DFT results

Pb2ZrNbO6 (P4/mmm), +2% [001] uniaxial strain | PET-OMAD-S (machine-learned potential) | volume 14 Å^3/atom
TiPtNi2Si4 (Pm) | GGA-PBEsol | volume 14 Å^3/atom